Calculated properties

We ran DFT-r2SCAN on the (100) face of TiRh2Al intermetallic [I4/mmm] (4.1 Å slab) and found that its mean distance to the nearest neighbour is 2.490 Å, its distance between the film's outermost nuclei is 2.240 Å and its shortest distance between two atoms is 2.455 Å.
When a Cd atom occupying a Sn lattice site (CdSn) in A15 Ta3Sn (25% Cd-doped) is calculated with HSEsol, the density of states within about 0.4 eV of the Fermi level is 0.901 states/eV per atom.
When an As atom occupying a S lattice site (AsS) (site 1 of 4) in hexagonal ZnIn2S4 [P-3m1] (1-in-24 replacement) is calculated with optPBE-vdW (remark: doubtful: the moment doesn't fit the electron count, so bands are partly filled on this k-mesh), the net spin moment of the cell is 0.778 μB and the largest spin moment on one atom is 0.109 μB.
When FeCo3Pd3 [Imm2] is calculated with PET-OMat-S (machine-learned potential), the formation energy is 0.0 eV/atom.
We ran rVV10 on AsSeCl [P3m1] and found that its elastic constant C33 is 39.08 GPa, its elastic constant C44 is 13.24 GPa and its Poisson's ratio (Hill average) is 0.265.
We ran DFT (LDA) on a neutral Sb-on-Bi antisite (site 3 of 3) in Sc2Bi3SbTe9 [P1] (30-atom cell) and found that its calculated widest gap near the Fermi level is 0.780 eV and its calculated gap between filled and empty levels is 0.780 eV.
When tetragonal Cu3AsS4 is calculated with DFT (LDA), the density of states within about 0.4 eV of the Fermi level is 0.240 states/eV per atom.
We ran HISS on Al [I4/mmm] and found that its density of states within about 0.4 eV of the Fermi level is 0.324 states/eV per atom.